First-principles data

When the second activated complex formed as HBr splits the aluminum–arsenic bond of Al(OH)<sub>2</sub>(H<sub>2</sub>O)-AsH<sub>2</sub> (a cluster mimicking AlAs) in aqueous solution (3 further explicit waters, etchant at 1 mol/L, its parts already together, direct path with no adduct; at this point: Al-Br forms and Al-As breaks) is calculated with B3LYP-D4/C-PCM, the internuclear distance of the scissile Al–As bond to the leaving group is 2.549 Å, the abs(ν<sub>imag</sub>) is 61 cm⁻¹, the forming Al–Br bond distance is 3.168 Å and the angle between the incoming and leaving groups at the reaction center is 176 deg.